formula & case & method & remark & outward kinetic energy left to the Mo once it has escaped (estimated after a recoil of 9.319 eV) [eV] & outward kinetic energy left to the Mo once it has escaped (estimated after a recoil of 10.62 eV) [eV] & outward kinetic energy left to the Mo once it has escaped (estimated after a recoil of 17.7 eV) [eV] \\
\hline
initially clean Mo(110) with 1.2 N atoms added per nm² & recoil ejection of MoN from the surface, kick along the outward normal to the group MoN as a whole with ligands that it shared with its neighbours, which has 10 Mo-Mo and 3 N-Mo bonds to the surface and whose Mo lies 1.10 Å below the highest atom, 0.84 nm² cell at 0 K & r2SCAN molecular dynamics & not checked against measurements & 0.16 & 1.32 & 7.41 \\